{"compound": "rhombohedral CuGaSn2O6", "space_group": "#146", "system": "neutral Ga_Cu, 40-site supercell, all Δμ = 0 relative to the elemental phases", "method": "r2SCAN", "formation energy [eV]": -0.9}
{"compound": "Sr2Rh4CuSb3", "space_group": "P-4m2", "system": "neutral Rh vacancy (site 3 of 3), 30-atom cell, from the pure elements", "method": "SevenNet-l3i5 (machine-learned potential)", "formation energy [eV]": 0.4}
{"compound": "orthorhombic Sr2CaIr", "space_group": "#62", "system": "neutral V_Ir, 32-site supercell, all Δμ = 0 relative to the elemental phases", "method": "r2SCAN", "formation energy [eV]": 1.1}
{"compound": "cubic Cu4InSb", "space_group": "#216", "system": "neutral In_Cu, 24-site supercell, all Δμ = 0 relative to the elemental phases", "method": "MACE-MPA-0 (machine-learned potential)", "formation energy [eV]": 0.5}
{"compound": "cubic EuPtSi", "space_group": "#198", "system": "neutral V_Pt, 24-site supercell, all Δμ = 0 relative to the elemental phases", "method": "PET-OMat-S (machine-learned potential)", "formation energy [eV]": 2.7}
{"compound": "triclinic In3Ga5P2As6", "space_group": "#1", "system": "neutral Cu_i, 32-site supercell, all Δμ = 0 relative to the elemental phases", "method": "LDA", "remark": "doubtful: it includes the strain energy of another functional's geometry", "formation energy [eV]": 1.4}
{"compound": "monoclinic SrAg6Zn6", "space_group": "#12", "system": "neutral V_Zn (site 1 of 3), 26-site supercell, all Δμ = 0 relative to the elemental phases", "method": "r2SCAN", "formation energy [eV]": 0.8}
{"compound": "Sc2Pt3CuSi4", "space_group": "P-4m2", "system": "neutral Pt-on-Sc antisite, 40-atom cell, from the pure elements", "method": "r2SCAN+D3(BJ)", "remark": "doubtful: it includes the strain energy of another functional's geometry", "formation energy [eV]": 2.8}
{"compound": "Y2Ni4CuAs3", "space_group": "P-4m2", "system": "neutral Y interstitial, 30-atom cell, from the pure elements", "method": "r2SCAN+rVV10", "formation energy [eV]": 3.5}
{"compound": "monoclinic HfGe2SiO8", "space_group": "#12", "system": "neutral V_O (next to 2 Ge and 1 Si), 24-site supercell, all Δμ = 0 relative to the elemental phases", "method": "r2SCAN", "formation energy [eV]": 4.5}
{"compound": "rhombohedral PtCu3Al3", "space_group": "#160", "system": "neutral Pt_Al (next to 6 Al and 6 Cu), 28-site supercell, all Δμ = 0 relative to the elemental phases", "method": "PBEsol", "remark": "doubtful", "formation energy [eV]": -1.0}
{"compound": "tetragonal FePtNi2", "space_group": "#139", "system": "neutral V_Pt, 32-site supercell, all Δμ = 0 relative to the elemental phases", "method": "r2SCAN", "formation energy [eV]": 2.0}
{"compound": "hexagonal CaMg6In4", "space_group": "#187", "system": "neutral V_In (6-fold site), 33-site supercell, all Δμ = 0 relative to the elemental phases", "method": "r2SCAN+SOC", "remark": "doubtful: it includes the strain energy of another functional's geometry", "formation energy [eV]": 1.0}
{"compound": "orthorhombic TaW2Mo", "space_group": "#44", "system": "neutral W_Mo, 36-site supercell, all Δμ = 0 relative to the elemental phases", "method": "r2SCAN+SOC", "remark": "doubtful: it includes the strain energy of another functional's geometry", "formation energy [eV]": 0.0}
{"compound": "orthorhombic Ca7Sn2GeN2", "space_group": "#65", "system": "neutral Sn_Ca (site 1 of 4), 24-site supercell, all Δμ = 0 relative to the elemental phases", "method": "HSE06", "remark": "doubtful: it includes the strain energy of another functional's geometry", "formation energy [eV]": 1.8}
{"compound": "rhombohedral Pd5In", "space_group": "#155", "system": "neutral B_i, 24-atom cell, Pd-rich growth conditions", "method": "r2SCAN+SOC", "remark": "doubtful: it includes the strain energy of another functional's geometry", "formation energy [eV]": -0.1}